DFT results

1. In2IrMg in Fm-3m, #225: r²SCAN V/N 18.1 A^3/atom
2. CuOTl in Cmcm, #63: r2SCAN+U ρ 8.26 g/cc, energy above the lowest-energy combination of other phases 64 meV/atom
3. CsCu3Se3 in P63/mcm: r2SCAN+rVV10 V/N 35.1 A^3/atom
4. double perovskite Ba2InO6Sb: HSE06 magnetic moment per atom 0.00 μ_B/atom
5. LaMoO3 in Cmcm, #63: r2SCAN+U largest atom-resolved magnetic moment 1.67 μ_B, μ0M 0.00 T, magnetic energy difference ΔE = E_other − EFM (lowest-energy other order) -58 meV per magnetic atom
6. ordered TiGe0.25Si0.75 in P2_1/m, #11: isotropic Eliashberg theory in r2SCAN superconducting transition temperature from isotropic Eliashberg theory 0.0 K
7. Ag4Sn3 in R-3m, #166: PBEsol ρ 9.16 g/cc, energy above the lowest-energy combination of other phases 86 meV/atom, electronic density of states at the Fermi level N(EF) 0.34 per eV per atom
8. Ga4Te11Zn9 in Cm, #8, gap: HSE06, wavelength: 589, thickness: 500: r²SCAN calculated Kane parameter Ep for the transition across the lowest direct bandgap 1.05 eV
9. Al2I4La3 in P3m1, #156: r²SCAN ρ 4.79 g/cc, energy above the lowest-energy combination of other phases 1 meV/atom, cohesive energy (E_coh) 3.99 eV per atom, electronic density of states at the Fermi level N(EF) 0.27 per eV per atom
10. B2CTb in Pbam, #55: r²SCAN electrical resistivity at 300 K 33.3 μΩ cm
11. H4Sc3Zn in P4/mmm, #123, spin-orbit: if heavy: r²SCAN r2SCAN electron-phonon resistivity at 300 K in the lowest-resistivity direction, including any SOC correction 20.20 μΩ cm, ρ_max/ρ_min over directions (r2SCAN, SOC-corrected where applicable) 1.19, phonon-limited resistivity at 77 K from the Ziman formula (r2SCAN, including any spin-orbit correction) 2.79 μΩ cm, temperature coefficient of resistivity (TCR) due to electron-phonon scattering at 300 K 0.395 % per K, Drude momentum relaxation time of electrons at 300 K in r2SCAN, with any spin-orbit coupling correction included 11.9 fs, r²SCAN intraband plasma frequency with spin-orbit coupling correction, if any 4.38 eV
12. AgP2S6Sc in P-31c, #163: r2SCAN with the gap of HSE06, with independent particles highest principal refractive index n_max (λ → ∞) 2.62, single-oscillator energy E0 5.8 eV
13. melilite-type Be2F7LiNa2: r2SCAN, of the electrons alone, at long wavelengths birefringence Δn 0.003, n 1.334
14. MnVO3 in Cc: r²SCAN incompressibility 193 GPa
15. LiO6PbVZr in R3, #146: r²SCAN calculated E_gap 1.90 eV
16. Cs2NaNi2PtRhTe6 in C2/m, #12: r2SCAN+rVV10 formation energy per atom -0.63 eV per atom